Computed values

HSE gives C on N's site next to O on N's site in wurtzite AlN (space group P63mc) (charge -1, spin 1/2, about Cs symmetry, nucleus: Al with 3 N at 1.90 to 1.95 Å and 1 O at 2.02 Å, with the most spin, mean of 2 alike) (remark: this charge is never the stable one; the isotropic part lacks core polarization) a smallest-magnitude principal value of the ²⁷Al hyperfine tensor of 193 MHz, an aluminum-27 A-tensor principal value ranked second by magnitude of 194 MHz and a largest-magnitude principal value of the ²⁷Al hyperfine tensor of 248 MHz. RPBE at r²SCAN's lattice predicts that a Si-for-La substitution complexed with a H interstitial in A-lanthanum sesquioxide (charge +2, C1 but nearly Cs symmetry, local vibrational mode: the 3rd highest of 7) (remark: its lab check passed, but had no case like this; may depend on the cell's size and k-points) has a harmonic wavenumber of 845 1/cm. r²SCAN gives a F-for-N substitution complexed with a Li-for-Ga substitution in gallium mononitride (GaN) (charge 0, atom: F with 3 Ga at 2.11 to 2.16 Å and 1 Li at 2.23 Å, part of the defect) a ground-state partial charge on fluorine from Bader analysis of -0.82 e. ωB97M(2) with measured sublimation enthalpies and rev-vdW-DF2's formation energy of the solid predicts that the reaction Ni(iPr-amd)2(g) + 5 Al(CH3CH(CH2)CH3)3(g) → NiAl3(s) + 2 Al(CH3CH(CH2)CH3)2(iPr-amd)(g) + 11 CH3C(CH2)CH3(g) + 11/2 H2(g) (iPr-amd: N,N'-diisopropylacetamidinate) (remark: the same calculation in ωB97M-V missed its lab check) has an enthalpy of reaction at 298 K of 1.55 eV. r²SCAN predicts that a substitutional Se dopant complexed with a Cl interstitial in elemental silicon (Si) (defect charge 0, Cs point symmetry) has a bond length r(Cl–Si) at the defect centre (64-site cell, one-point Brillouin-zone sampling) of 2.064 Å and a total spin moment m$_{spin}$ of 1 Bohr magnetons. optB86b-vdW on r²SCAN geometries gives Ca diffusing by the vacancy mechanism in titanium(III) nitride (TiN) (space group Fm-3m) (occupying the Ti lattice site, associated with a missing Ti atom) (remark: not checked against measurements; activation energies built on it missed their lab check) a migration barrier in all three dimensions of 3.74 eV and a maximum saddle-point energy of the dopant-moving jumps, with the lowest dopant–vacancy pair as zero of 3.18 eV. binary-encounter-Bethe (BEB) theory on G0W0 levels//ωB97X-D3(BJ) gives gaseous GaMe2(GeH3) (name: (germyl)dimethylgallium) (remark: not checked against measurements) a total electron impact ionisation cross-section at 10 eV of 0.151 Å², a total electron impact ionisation cross-section at 12 eV of 0.814 Å², a total electron impact ionisation cross-section at 15 eV of 2.78 Å², a total electron impact ionisation cross-section at 20 eV of 6.49 Å², a total electron impact ionisation cross-section at 30 eV of 11.2 Å² and a total electron impact ionisation cross-section at 50 eV of 14.5 Å². HSE gives a Fe-for-Si substitution in 3C-carborundum (space group F-43m) (3C polytype, charge +2, spin 1, about Td symmetry, nucleus: Si with 4 C at 1.88 to 1.90 Å, 6.17 Å from the atom with the most spin, mean of 12 alike) (remark: may be spin-contaminated; the isotropic part lacks core polarization) an A$_{iso}$(²⁹Si) of -1.14 MHz and an A$_{dip}$(²⁹Si) (A∥ = A$_{iso}$ + 2A_dip) of 0.11 MHz. HSE gives Fe on Hf's site in HfSiO4 (space group I41/amd) (net spin 7 μB at charge +1 and 6 μB at charge 0, in a metastable form at charge 0) a donor level (+1/0) above E$_{v}$ of 0.47 eV and a donor level (+1/0) below E$_{c}$ of 6.77 eV. rev-vdW-DF2//r²SCAN+rVV10 predicts that the ligand transfer F* + SiHCl3 → Cl* + SiHFCl2, which hands Cl to a top Zn atom (originally bonded to 4 F and 1 O) on fluorinated wz-ZnO(10-10), 11.9 F nm⁻² (simulation cell with a 1.34 nm² cross-section parallel to the surface) (remark: not checked against measurements; includes a rearrangement after desorption; the by-product is still bonded; the ligand ends on another atom; the surface is metastable, as it has a lower form) has an E$_{des}$(product) of -1.22 eV. r²SCAN+rVV10 gives pristine rutile GeO$_{2}$(110) after adsorption of 5.6 HF/nm² (simulation cell with a 1.07 nm² cross-section parallel to the surface) (remark: from a provisional projection; sensitive to the slab's thickness) a bond-averaged F-Ge ICOHP for added F atoms with Ge coordination number 1 of -6.55 eV and a mean F-Ge bond order (ICOBI) for added F bonded to 1 Ge of 0.54. r²SCAN+rVV10 gives the reaction O-AlEt2* + N2O → O-AlEt(OEt)* + N2 (oxidant's insertion; following O-H* + AlEt3 → O-AlEt2* + C2H6; the grafted Al is bonded to one O and one OH of the surface) on α-cristobalite SiO$_{2}$(101) with a single-silanol density of 4.9 nm⁻² (calculated in a cell of 1.63 square nanometers) a vacuum-aligned highest occupied eigenvalue of the initial slab of -5.91 eV, an E$_{LUMO}$ − E$_{vac}$ of the slab before reaction of -1.64 eV, a change in the slab's outward dipole per supercell on going from the initial surface to the saddle point of 0.14 e Å and a net charge on the reacting Al atom from Hirshfeld population analysis of the transition state of 0.42 e. rev-vdW-DF2 gives the reaction Rh(C2H4)2(acac)* → Rh(CH3C(O)CHC(CH2)O)(C2H4)2* + H* on Rh(111) precovered with 5.7 NH per nm² (1.57 nm² cell, acac: acetylacetonate) (remark: this method missed its lab check on clean surfaces' barriers; the barrier may be far too high, as the path may not begin at the reactant's lowest pose; any barrier to entering the layer is left out) an E$_{TS}$ relative to the gas-phase reactant of 0.01 eV. r²SCAN ΔSCF gives a Ga atom (with a share of the trapped electrons; neighbours O at 1.91, 1.94 and 1.95 Å; nearest metal In at 2.72 Å; 3.99 Å from the defect) at an O vacancy holding one H (charge -1; as H on metal; the missing O was bonded to 2 In and 1 Ga; nearest metals Ga at 1.9 Å, In at 2.1 Å, In at 2.3 Å, In at 3.2 Å and Ga at 3.3 Å) in indium gallium oxide (amorphous, 2 In per 1 Ga) (remark: not checked against measurements; a learned potential made the glass; metals trap two of the electrons, and in HSE06 such forms are almost never as stable as charge +1; without the cell's charged background, about 0.2 eV higher per unit of positive charge) an E$_{B}$(Ga 2p) − ⟨E$_{B}$(Ga 2p, defect-free film)⟩ of -0.35 eV. r²SCAN predicts that the 12 non-hydroxyl O atoms (those within 4 Å of the defect) at interstitial H (charge -1; as a hydroxyl; nearest metals Ga at 2.4 Å, Ga at 2.6 Å, Ga at 2.7 Å, Zn at 3.0 Å and Ga at 3.2 Å) in amorphous Ga-Zn oxide (Ga:Zn = 5:1) (remark: not checked against measurements; a learned potential made the glass; metals trap two of the electrons; without the cell's charged background, about 0.2 eV higher per unit of positive charge) has a site-averaged initial-state O 1s CLBE shift relative to the same sites without the defect of -0.13 eV. harmonic transition-state theory on RPBE//rev-vdW-DF2 gives the reaction Ir(EtCp)(cod)* + H* → Ir(cod)* + EtCpH* on Ir(100) (EtCpH: 1-ethylcyclopentadiene, cod: 1,5-cyclooctadiene) (remark: the path may rise further; only an estimate, as no saddle converged) a log10 of the forward rate constant in s⁻¹ at 200 °C, per site at unit coverages of 8.1, a log10 of the forward rate constant in s⁻¹ at 300 °C, per site at unit coverages of 8.8, a log10 of the forward rate constant in s⁻¹ at 400 °C, per site at unit coverages of 9.4 and a log10 of the backward rate constant in site⁻¹ s⁻¹ at 300 °C and unit coverages of -12.8.